First-principles data

| Crystal | Case | Functional | Remark | Result |
|---|---|---|---|---|
| P4mm PbTiO₃(001) slab between two RuO₂-terminated SrRuO₃(001) electrodes held at the same potential | 17 cation planes thick, ending in PbO, cubic perovskite SrRuO3 strained to fit the film, abrupt single-domain model, with Ba in place of all the outermost cations at its top interface, polarized away from the top interface | r2SCAN+rVV10 | not checked against measurements | out-of-plane strain in the film's middle (relative to the bulk at the same in-plane lattice) -3.2 %; mean out-of-plane polar cation-anion offset in the bulk 0.41 Å |
| TiO₂ in the rutile structure | (101) film at -3% biaxial strain, space group P21/c, the ideal rutile cell's axes | r2SCAN+rVV10 | not checked against measurements | lattice constant a 4.523 Å; lattice constant b 4.446 Å; lattice constant c 2.971 Å; volume per formula unit 29.84 Å³; largest deviation of a cell angle from 90° 2.8 degrees |
| ZrO₂ in the tetragonal P42/nmc structure with Sr replacing 3.12% of the cations, charge-balanced by vacancies on 1.56% of the O sites | coherent with the (111) plane of the polar phase at -1% biaxial strain, in its own most stable orientation, one SQS supercell (Zr₃₁SrO₆₃) | r2SCAN meta-GGA | the same calculation in r2SCAN+rVV10 missed its lab check; the tetragonal cell is distorted, and is tetragonal only on average; functionals disagree widely | mean static permittivity (at fixed strain) 43.2; static permittivity normal to the film (at fixed strain, with its fourfold axis at about 55° to the film's normal) 42.2; lowest principal static permittivity (at fixed strain) 20.9; middle principal static permittivity (at fixed strain) 51.5; highest principal static permittivity (at fixed strain) 57.2 |
| amorphous SiO₂ surface with OSiMe3 and OH coverages of 2.1 and 2.1 nm⁻², respectively | etch step (*O)3Si(OH) + HCl(g) → (*O)2SiCl(OH) + *OH (HCl breaking the Si-O back bond), scission of the 1.65 Å bond at the Si with starting Si-O bonds of 1.61, 1.61, 1.62 and 1.65 Å, in-plane cell area 1.45 nm² | RPBE//r2SCAN+rVV10 | not checked against measurements; one patch of a glass that a learned potential made; one site of one small amorphous model; the reference surface relaxed to a lower form | adsorption energy before reaction (negative if bound) 0.31 eV; reaction energy (from the separated reactants to the product) 2.12 eV; reaction energy (from the separated reactants to the product, at the best site found) 0.17 eV |